First-principles data

* LaCuO3 [Imma, orthorhombic], neutral oxygen self-interstitial, 40-atom supercell: DFT-PBEsol mean density of states in a window of roughly ±0.4 eV centred on EF 0.382 states/eV per atom
* In3GaN4 [R-3m], neutral Ga-on-In antisite (site 2 of 2), 32-atom cell, from the pure elements: MACE-MPA-0 (machine-learned potential) ΔEf -0.33 eV
* Fe2Co5Si [Pbam, orthorhombic], neutral missing iron atom, 32-atom cell, chemical potentials of the pure elements: PET-OMat-S (machine-learned potential) ΔEf 2.02 eV
* Ga2BN3 [Imm2, orthorhombic], (100) surface, 4.4 Å thick film: DFT-PBEsol surface energy 1.81 J/m^2
* Sb4Te3SeBr4 [P3m1, trigonal]: r2SCAN+D3(BJ) average volume per atom 32.5 Å³/atom
* RhNiP [P4/nmm, tetragonal], (100) surface, 6.9 Å thick film: hybrid DFT (HSE06) mean density of states in a window of roughly ±0.2 eV centred on EF 0.312 states/eV per atom
* Mg3Si2, (100) film, about 8 Å thick, with Li for the outermost Mg: TM mean density of states in a window of roughly ±0.2 eV centred on EF 0.335 states/eV per atom
* Rb2TaSCl5 [I4mm], As substituting for S, 1 in 4: DFT (r2SCAN) M_tot per cell 1 μB, largest atomic spin magnetic moment 0.404 μB